{"compound": "Si(110), with one H on each top Si atom", "system": "etch step (*Si)(*SiH)2SiH + H2(g) → (*Si)(*SiH)SiH2 + *SiH2 (H2 breaking the Si-Si chain bond), 1.25 nm² cell", "method": "HSE06-D3(BJ)//r2SCAN+rVV10 with a CCSD(T) cluster correction", "remark": "r2SCAN+rVV10 missed its lab check on barriers", "intrinsic activation barrier (referenced to the adsorbed reactants) [eV]": 3.20, "ΔE‡ measured from the separated reactants [eV]": 3.16, "backward barrier [eV]": 2.41}
{"compound": "amorphous SiO2 with 4.1 OH per nm²", "system": "reaction CoCp(CO)2 → Co(C5H5)(CO)* + CO (CoCp(CO)2 = dicarbonyl(cyclopentadienyl)cobalt), 1.45 nm² cell", "method": "r2SCAN+rVV10", "remark": "this method missed its lab check on barriers; one patch of a glass that a learned potential made; the slab has a lower form", "ΔE‡ (from the adsorbed state) [eV]": 2.24, "transition-state energy referenced to the reactants at infinite separation [eV]": 1.26}
{"compound": "otherwise H-saturated Si(001)(2×1) containing rebonded SB steps", "system": "reaction Si2H6(g) → SiH3* + SiH3* (dissociative adsorption; SiH3 goes to the Si atom and SiH3 to the Ge atom) at two neighbouring rebonded atoms at a step's foot (bare Si and bare Ge), surface cell area 4.73 nm²", "method": "r2SCAN+rVV10", "remark": "this method missed its lab check on barriers", "transition-state energy relative to the adsorbed state [eV]": 0.35, "apparent barrier referenced to separated reactants [eV]": -0.17, "reverse activation barrier Ea(rev) [eV]": 2.35}